DFT results

crystal, space group, case, functional, result
CaHgP (calcium mercury phosphide), "P-62m, hexagonal", -, PBE, density of states within about 0.2 eV of the Fermi level 0.394 states/eV per atom
IrCo7 intermetallic, "P-6m2, hexagonal", +1.5% (0001) biaxial strain, PBEsol, "density of states within about 0.2 eV of the Fermi level 0.984 states/eV per atom; spin polarisation near the Fermi level -39.54 %; largest spin moment on one atom 1.758 μB; energy relative to the unstrained cell 7.447 meV/atom; mean in-plane stress, positive in tension 7.695 GPa"